We ran RPBE on atomic H adsorbed on bare TaC(100) (coverage 0.78 per nm²) and found that its shortest bond from adsorbate H to surface Ta is 1.83 angstrom. When H2 adsorbate on the unpassivated Ta-terminated θ-TaN(0001) surface (coverage 1.12 per nm², reacted: split into 2 × H (on Ta), 1 H-H bond opened) is calculated with rev-vdW-DF2 (remark: the surface is metastable, as it has a lower form), the shortest bond from adsorbate H to surface Ta is 2.00 angstrom.